DFT results

* Hf2PtNiSi2 (space group R3m), at the lattice parameters of Ti2PtNiSi2: DFT (PBEsol) C33 407.3 GPa, C44 98.28 GPa, isotropic Poisson ratio (VRH) 0.338, polycrystalline P-wave velocity 5.706 km/s, speed of sound (shear waves, polycrystal) 2.825 km/s, θD from the mean sound velocity 379.7 K
* NiCu6Al (space group P4/mmm): DFT (PBEsol) C33 210.4 GPa, C44 99.19 GPa, isotropic Poisson ratio (VRH) 0.333, polycrystalline P-wave velocity 5.458 km/s, speed of sound (shear waves, polycrystal) 2.734 km/s, θD from the mean sound velocity 404.9 K
* ZrAgSi2 (space group P4/nmm): r2SCAN meta-GGA C33 170.3 GPa, C44 82.67 GPa, isotropic Poisson ratio (VRH) 0.246, polycrystalline P-wave velocity 6.032 km/s, speed of sound (shear waves, polycrystal) 3.501 km/s, θD from the mean sound velocity 449.9 K
* Ta6VCrMn8 (space group I4/mmm): DFT (PBEsol) C33 484.7 GPa, C44 79.85 GPa, isotropic Poisson ratio (VRH) 0.315, polycrystalline P-wave velocity 5.631 km/s, speed of sound (shear waves, polycrystal) 2.926 km/s, θD from the mean sound velocity 412.4 K
* U2Fe2Ga (space group P4/mbm): DFT (PBEsol) C33 275.0 GPa, C44 53.98 GPa, isotropic Poisson ratio (VRH) 0.380
* RuAgCo2Al4 (space group I4/mmm): HSE12s C33 273.6 GPa, C44 113.8 GPa, isotropic Poisson ratio (VRH) 0.244, polycrystalline P-wave velocity 6.817 km/s, speed of sound (shear waves, polycrystal) 3.965 km/s, θD from the mean sound velocity 562.1 K
* B2PSb (space group P3m1): r2SCAN meta-GGA C33 362.4 GPa, C44 95.54 GPa, isotropic Poisson ratio (VRH) 0.149, empirically estimated Vickers hardness 17.71 GPa, polycrystalline P-wave velocity 7.629 km/s, speed of sound (shear waves, polycrystal) 4.897 km/s
* HfVSb (space group I4/mmm): DFT (PBEsol) C33 260.1 GPa, C44 29.75 GPa, isotropic Poisson ratio (VRH) 0.351, polycrystalline P-wave velocity 4.348 km/s, speed of sound (shear waves, polycrystal) 2.083 km/s, θD from the mean sound velocity 262.7 K